(010)-oriented InWO4 surface (space group P21/c, monoclinic), 7.2 Å film by r²SCAN → ⟨dNN⟩ 1.911 Å, separation of the film's two opposite outermost atomic planes 7.098 Å, shortest interatomic distance 1.773 Å
(100)-oriented Au4BaAs2 surface (space group C2/m, monoclinic), 12.0 Å film by r²SCAN → E_surf 0.62 J/m^2
Al4GaP2As3 (space group I-4m2, tetragonal) by PET-MAD-S 1.6 (machine-learned potential) → volume 21.9 Å3/atom
LiAl5O8 (space group P4332), neutral Al-on-Li antisite, 56-atom cell, from the pure elements by LDA (remark: doubtful: it includes the strain energy of another functional's geometry) → E_f 5.69 eV
Sn3Ge8Si3 (space group P1), Pb substituting for Si (next to 4 Ge), 1 in 6 by GGA-PBEsol → mean density of states in a window of roughly ±0.4 eV centred on EF 0.103 states/eV per atom
Sn4CuAu2 (space group C2/m, monoclinic) by GGA-PBEsol → volume 22.1 Å3/atom
Cu5AgNi2 (space group Pmm2, orthorhombic) by EAM (force field) → volume 12.5 Å3/atom
(100)-oriented NiRh surface (space group I41/amd, tetragonal), 7.2 Å film by PET-OMat-S (machine-learned potential) → E_surf 2.32 J/m^2
CoBiAsO5 (space group P-1), neutral Li interstitial, 32-atom cell by PBEsol+U → theoretical electronic gap between occupied and empty levels 0.515 eV
MoSc3O6 (space group R-3, rhombohedral), Hf substitutional on Sc, 1 in 12 by DD-RSH-CAM → theoretical largest energy gap near the Fermi level 2.174 eV, theoretical electronic gap between occupied and empty levels 2.174 eV, M_tot per cell 11 μB, highest spin moment of any atom 1.977 μB
SrIrNiSb2 (space group P4/nmm), (100) surface, 9.1 Å film by HISS → theoretical E_gap 0.00 eV
TiSn2Te5Se (space group Cm, monoclinic) by LDA (remark: doubtful: it includes the strain energy of another functional's geometry) → ΔEf -0.32 eV atom⁻¹